{"compound": "Ba₂Fe₂P₂N", "space_group": "#12", "method": "r²SCAN", "EFG Vzz (Ba) [×10²¹ V/m²]": -1.30, "electric field gradient asymmetry η at the barium nucleus": 0.43, "modulus of the barium nuclear quadrupole coupling e²Qq/h [MHz]": 7.40, "highest pure quadrupole resonance frequency of barium [MHz]": 3.82, "EFG Vzz (Fe) [×10²¹ V/m²]": 3.17, "electric field gradient asymmetry η at the iron nucleus": 0.48}
{"compound": "SrAu4In", "space_group": "F-43m", "method": "r²SCAN", "EFG Vzz (Sr) [×10²¹ V/m²]": 0.00, "EFG Vzz (In) [×10²¹ V/m²]": 0.00}
{"compound": "Ta₅Fe₄P₄", "space_group": "#87", "method": "r²SCAN", "EFG Vzz (Fe) [×10²¹ V/m²]": 0.62, "electric field gradient asymmetry η at the iron nucleus": 0.87, "EFG Vzz (P) [×10²¹ V/m²]": 1.79, "electric field gradient asymmetry η at the phosphorus nucleus": 0.66}
{"compound": "Ca₄AgIn₁₂", "space_group": "#229", "method": "r²SCAN", "EFG Vzz (Ca) [×10²¹ V/m²]": 1.19, "electric field gradient asymmetry η at the calcium nucleus": 0.00, "modulus of the calcium nuclear quadrupole coupling e²Qq/h [MHz]": 1.18, "highest pure quadrupole resonance frequency of calcium [MHz]": 0.252, "EFG Vzz (Ag) [×10²¹ V/m²]": 0.00}
{"compound": "Nb3I7Cl", "space_group": "P3m1", "method": "r2SCAN+rVV10", "EFG Vzz (Nb) [×10²¹ V/m²]": -2.66, "electric field gradient asymmetry η at the niobium nucleus": 0.67, "modulus of the niobium nuclear quadrupole coupling e²Qq/h [MHz]": 20.6, "highest pure quadrupole resonance frequency of niobium [MHz]": 3.31, "EFG Vzz (Cl) [×10²¹ V/m²]": 0.61, "electric field gradient asymmetry η at the chlorine nucleus": 0.00}
{"compound": "La₆InSb₂Te₃", "space_group": "#12", "method": "r2SCAN+rVV10", "EFG Vzz (In) [×10²¹ V/m²]": 7.97, "electric field gradient asymmetry η at the indium nucleus": 0.14, "modulus of the indium nuclear quadrupole coupling e²Qq/h [MHz]": 149, "highest pure quadrupole resonance frequency of indium [MHz]": 24.8, "EFG Vzz (Sb) [×10²¹ V/m²]": 1.96, "electric field gradient asymmetry η at the antimony nucleus": 0.06}
{"compound": "MnCrF₄", "space_group": "#14", "method": "r2SCAN+U", "EFG Vzz (Mn) [×10²¹ V/m²]": -3.44, "electric field gradient asymmetry η at the manganese nucleus": 0.49, "modulus of the manganese nuclear quadrupole coupling e²Qq/h [MHz]": 27.4, "highest pure quadrupole resonance frequency of manganese [MHz]": 7.89, "EFG Vzz (Cr) [×10²¹ V/m²]": -4.73, "electric field gradient asymmetry η at the chromium nucleus": 0.05}
{"compound": "LaIn", "space_group": "#63", "method": "r²SCAN", "EFG Vzz (La) [×10²¹ V/m²]": -11.0, "electric field gradient asymmetry η at the lanthanum nucleus": 0.48, "modulus of the lanthanum nuclear quadrupole coupling e²Qq/h [MHz]": 55.0, "highest pure quadrupole resonance frequency of lanthanum [MHz]": 11.5}
{"compound": "FrFe(SeO₄)₂", "space_group": "#148", "method": "r2SCAN+U", "EFG Vzz (Fr) [×10²¹ V/m²]": 14.0, "electric field gradient asymmetry η at the francium nucleus": 0.00, "EFG Vzz (Fe) [×10²¹ V/m²]": -0.27, "electric field gradient asymmetry η at the iron nucleus": 0.06, "EFG Vzz (Se) [×10²¹ V/m²]": -5.92, "electric field gradient asymmetry η at the selenium nucleus": 0.00}
{"compound": "K₃Ca₂PaS₆", "space_group": "#12", "method": "r2SCAN+rVV10", "EFG Vzz (Ca) [×10²¹ V/m²]": 0.94, "electric field gradient asymmetry η at the calcium nucleus": 0.09, "modulus of the calcium nuclear quadrupole coupling e²Qq/h [MHz]": 0.932, "highest pure quadrupole resonance frequency of calcium [MHz]": 0.200, "EFG Vzz (Pa) [×10²¹ V/m²]": 8.27, "electric field gradient asymmetry η at the protactinium nucleus": 0.03}
{"compound": "USi2", "space_group": "I41/amd", "method": "r²SCAN", "EFG Vzz (Si) [×10²¹ V/m²]": -2.59, "electric field gradient asymmetry η at the silicon nucleus": 0.33}
{"compound": "Y4GaCBi", "space_group": "Cmcm", "method": "r²SCAN", "EFG Vzz (Ga) [×10²¹ V/m²]": -3.23, "electric field gradient asymmetry η at the gallium nucleus": 0.06, "modulus of the gallium nuclear quadrupole coupling e²Qq/h [MHz]": 13.4, "highest pure quadrupole resonance frequency of gallium [MHz]": 6.68, "EFG Vzz (C) [×10²¹ V/m²]": 1.08, "electric field gradient asymmetry η at the carbon nucleus": 0.15}